Simulation summary

r²SCAN+rVV10 run on otherwise H-covered Si(110), band of the bend of SiH bonded to three Si (the lower in wavenumber of 2 such; one mode per cell) at the reacting site before the step SiH3CH3(g) → SiH2CH3* + H* (at two bonded surface atoms (bare Si and bare Si)), 1.3 nm² cell (remark: not checked against measurements; this method's intensities are noisy on Si and Ge, and weak ones by twofold or more) finished: integrated IR absorption intensity per cell, polarised along the surface normal = 0.2 km/mol